We ran r2SCAN on B₂In₃N₅ (No. 12) and found that its mean B-site bond distance (CN = 6) is 1.891 Å.